First-principles data

## MgZr2C (P63/mmc)
AM05+SOC results
remark: doubtful: it includes the strain energy of another functional's geometry
energy of formation: -0.49 eV/atom

## Cs2AgRhCl6 (cesium silver rhodium chloride) (P-3m1)
vdW-DF3-opt2 results
energy of formation: -1.37 eV/atom

## Sr2TeH2 (I4/mmm)
MS2 results
energy of formation: -1.14 eV/atom

## ZnSbTe (Pmn21)
DFT-HSE06 results
energy of formation: -0.05 eV/atom

## Cd5MgS4Se2 (Pmm2)
PET-OMAD-S (machine-learned potential) results
energy of formation: -0.73 eV/atom

## intermetallic MoRu2Ni (P-6m2)
SevenNet-l3i5 (machine-learned potential) results
energy of formation: 0.11 eV/atom

## Hf2ScMn3Ge3 (Amm2)
optB88-vdW results
remark: doubtful: it includes the strain energy of another functional's geometry
energy of formation: -0.50 eV/atom

## Na2YScSe3S (Pm)
DFT-r2SCAN results
energy of formation: -1.96 eV/atom

## intermetallic ScZrRhCu (F-43m)
PET-OMAD-S (machine-learned potential) results
energy of formation: -0.55 eV/atom

## Ta3CrMo2Co3Pt3 (P-1)
DFT-PBEsol results
energy of formation: -0.30 eV/atom

## CaCd2ZnTe4 (R3m)
r²SCAN+rVV10 results
remark: doubtful: it includes the strain energy of another functional's geometry
energy of formation: -0.73 eV/atom

## SrZn2PbTeSe3 (Pm)
DFT (LDA) results
energy of formation: -0.80 eV/atom